InGaZnO4 in the amorphous state, O atom (bonded to 1 In, 2 Ga and 1 Zn; 2.55 Å from the defect) at an O vacancy holding one H (charge -1; as H on metal; the missing O was bonded to 2 Ga and 1 Zn; nearest metals Ga at 1.6 Å, Zn at 1.6 Å, Ga at 1.9 Å, Zn at 3.6 Å and Ga at 3.8 Å) by r²SCAN (remark: not checked against measurements; a learned potential made the glass; metals trap two of the electrons, and in HSE06 such forms are almost never as stable as charge +1; includes a lasting rearrangement of the glass; without the cell's charged background, about 0.2 eV higher per unit of positive charge; with the core hole its sign may differ) → initial-state O 1s core-level binding energy shift relative to the O average in the defect-free film 0.10 eV, initial-state oxygen 1s core-electron binding energy minus that of the same atom without the defect -0.23 eV